We ran r²SCAN on Cu in an interstitial position in baddeleyite-type HfO₂ (lowest-energy state along the hop path) (remark: a rival form or path lies close; not checked against measurements) and found that its V_rel (q = +2, EF = VBM) is 6.7 Å3 and its relaxation volume for q = +2, EF at the CBM is 8.5 Å3. When Mg on Ga's site in wurtzite GaN [P63mc] (in its lowest form at each charge) is calculated with DD-r2SCAN (remark: not checked against measurements), the V_rel (q = -1, EF = VBM) is 3.1 Å3, the relaxation volume for q = -1, EF at the CBM is -3.0 Å3, the formation energy shift per percent of tensile biaxial (001) strain, q = -1, at EF = EV is -45 meV/% and the formation energy change per unit tensile strain under [100] uniaxial stress, q = -1, EF at the valence band maximum is -15 meV/%. When a F substitutional on C next to F in an interstitial position in 4H-SiC (minimum-energy configuration at every charge state) is calculated with DD-r2SCAN (remark: not checked against measurements), the V_rel (q = +1, EF = VBM) is 10.8 Å3, the relaxation volume for q = +1, EF at the CBM is 11.3 Å3, the formation energy shift per percent of tensile biaxial (001) strain, q = +1, at EF = EV is -325 meV/%, the minimum ∂E_form/∂ε over orientations, uniaxial tension along [100] with lateral relaxation, charge state +1, Fermi level at Ev is -154 meV/% and the strain coefficient of the formation energy (tension positive) for uniaxial loading along [100] with free lateral relaxation, most positive over orientations, charge +1, Fermi level at EV is -82 meV/%. When a Hf substitutional on Al next to an Al vacancy defect in wurtzite AlN (minimum-energy configuration at every charge state) is calculated with DD-r2SCAN (remark: not checked against measurements), the V_rel (q = -2, EF = VBM) is 10.2 Å3, the relaxation volume for q = -2, EF at the CBM is -3.8 Å3, the formation energy shift per percent of tensile biaxial (001) strain, q = -2, at EF = EV is -668 meV/%, the minimum ∂E_form/∂ε over orientations, uniaxial tension along [100] with lateral relaxation, charge state -2, Fermi level at Ev is -259 meV/% and the strain coefficient of the formation energy (tension positive) for uniaxial loading along [100] with free lateral relaxation, most positive over orientations, charge -2, Fermi level at EV is -227 meV/%.